| Formula | Space group | System | Method | Remark | Result |
|---|---|---|---|---|---|
| Pt adatom on freestanding pristine h-BN monolayer, biaxially stretched by 4% | - | where it lands | r²SCAN+rVV10 | this method missed its lab check | distance from the sheet's mid-plane 1.93 Å |
| isolated slab with 4 metal-atom layers built from bulk non-polar Pbcn HfO2 in the (111) orientation | - | indexed on a 4.9 × 5.7 × 5.2 Å cell, bare | one-shot HSE06 on r²SCAN+rVV10 orbitals and geometries | not checked against measurements; it may have no barrier to the lower form; only metastable; the k-mesh can miss a band edge | ionisation energy (mean of both faces) 7.79 eV; electron affinity (mean of both faces) 2.10 eV; theoretical band gap (counting any surface states) 5.69 eV |
| aqueous [Co(C4H2O4)(H2O)5] | - | octahedral, quartet, ligand bound by 1 carboxyl O; ligand, in any protonation state: maleate | ωB97M-V/SMD//B3LYP-D4 with no outer waters | - | intrinsic atomic orbital charge on Co 1.42 e; intrinsic atomic orbital charge on the maleate ligand -1.62 e; mean intrinsic atomic orbital charge per water ligand 0.04 e; intrinsic atomic orbital charge on the most positive H 0.435 e; spin population on Co 2.79 |
| (0001) surface of β-Si3N4 bearing 6.0 NH2 and 6.0 NH per square nanometer | - | band of the wag of CH2 bonded to C and N (mixed with the umbrella of CH3 bonded to C; 2 modes per cell) at the reacting site after the step N-H* + Hf(NEtMe)4 → N-Hf(NEtMe)3* + HNEtMe, 1.5 nm² cell | r²SCAN+rVV10 | the product may have lower forms | share of the named motion in the band 48 % |
| H-Si(110) surface with each top Si atom singly terminated | - | etch step F2(g) → F (on a further H) + F (on the site's own Si), with the surface's Si-Si (the named bond) and Si-H parted, which frees HF (the first reaction of F2 near the Si-Si back bond of (*Si)(*SiH)2SiF), 1.25 nm² cell | HSE06-D3(BJ)//r²SCAN+rVV10 with a ωB97M-V cluster correction | not checked against measurements | reaction energy (from the separated reactants to the product) -6.06 eV |
| CH3 on Si/Ti-terminated Ti5Si3(0001) | - | - | detailed balance with unit sticking on optB88-vdW//rev-vdW-DF2 | the same calculation in rev-vdW-DF2 missed its lab check on binding energies; the program warned about an electronic state | log10 of the desorption rate constant in s⁻¹ (200 °C) -15.3; log10 of the desorption rate constant in s⁻¹ (300 °C) -9.7; log10 of the desorption rate constant in s⁻¹ (400 °C) -5.7 |
| a-InGaZnO4 (cooling rate 270 K/ps) | - | O atom (neighbours Ga at 1.87 Å (which has 4 O), Zn at 1.95 Å (4 O), Zn at 1.95 Å (3 O), Zn at 2.22 Å (5 O); 3.2 Å from the defect) at an O vacancy (charge +1; the missing O was bonded to 1 In and 2 Zn; nearest metals Zn at 1.9 Å, Zn at 2.0 Å, In at 2.7 Å, Ga at 3.6 Å and Zn at 3.6 Å) | HSE06 on r²SCAN geometries | a learned potential made the glass; this form is never the stable one in HSE06 | net s spin on the atom (in its PAW sphere) 0.004 electrons; net p spin on the atom (in its PAW sphere) 0.022 electrons |
| 180° domain wall on the (10-10) plane in wurtzite CdSe | - | the zigzag inversion boundary IDB* | r²SCAN+rVV10 | - | mean bond length of Cd (inside a domain) 2.643 Å; mean bond length of Cd (at the wall) 2.643 Å; mean bond length of Cd (at the moving wall's transition state) 2.626 Å |
| CH3O(ads) → CH3(ads) + O(ads) on the Rh(111) surface | - | - | rev-vdW-DF2 | not checked against measurements | reaction energy (each species adsorbed separately) -0.30 eV |
| the gas-phase dissociative ionization e⁻ + MoMe → Mo + CH3⁺ + 2 e⁻ | - | - | CCSD(T)//ωB97X-D3(BJ) | not checked against measurements | thermochemical threshold energy at 0 K 11.84 eV |
| clean, distorted cubic TaN(100) surface | - | surface Ta atom (bonded to H and 5 N, and to B of the adsorbate; 0.6 Å below the adsorbate-free surface's top heavy atom; one of 2 alike) beside reacted B2H6 (rearranged), coverage 0.65 per nm² | r²SCAN+rVV10 | the thin slab distorts; the surface is metastable, as it has a lower form; other products may be lower | bond length Ta-H 2.00 Å; shortest bond length Ta-N 2.22 Å; longest bond length Ta-N 2.35 Å; bond length Ta-B (to the adsorbate) 2.58 Å |
| orthorhombic Sn2Al2Sr3 | Immm | r2SCAN structure, axes a < b < c | r2SCAN | - | ballistic conductance per area (across the (111) plane) 0.202 ×10¹⁵ S/m² |
| reaction of gaseous Mo(C6H6)2 with 4 SiH3Cl(g) to give solid MoSi2, 2 C6H6(g), 2 SiCl2(g) and 6 H2(g) | - | - | ωB97M-V with measured sublimation enthalpies and rev-vdW-DF2's formation energy of the solid | this method missed its lab check | reaction enthalpy at 298 K -1.12 eV |
| pristine Ru(0001) | - | reaction Ru(dmpd)2 → C14H21Ru* + H* (by C-H scission; Ru(dmpd)2 = bis(2,4-dimethylpentadienyl)ruthenium) at a full inhibitor layer of butanethiol (bound by BuSH → C4H9S* + ½ H2; 5.7 per nm²), 1.57 nm² cell | optB88-vdW//r²SCAN+rVV10 | not checked against measurements; a surface atom is drawn up, over an unknown barrier; from a constrained structure, not a true saddle | transition-state energy (relative to the separated reactants) 5.48 eV; activation barrier (from the adsorbed state) 6.21 eV; shift of the transition-state energy by the inhibitor (inhibited less uninhibited surface, each at its best site) 8.09 eV |
| an extra Re atom in amorphous Ta36Si14N50 | - | relaxed from the largest voids, mean over sites | r2SCAN | this method missed its lab check; a learned potential made the glass; the electronic state varies in some hops; the glass settled further at some sites; single hops understate the barrier to diffusion | barrier of the easiest single hop 1.70 eV; solution energy at the easiest hop's saddle (against bulk Re) 2.65 eV |
| amorphous SiO2 | - | one Xe atom, at one cell's lowest site, centred 3.23 Å from the nearest atom of the undisturbed glass, closest contact Xe to O 3.31 Å | rev-vdW-DF2 on r²SCAN+rVV10 geometries | not checked against measurements; a learned potential made the glass | solution energy (from the free gas, negative if bound) -0.22 eV |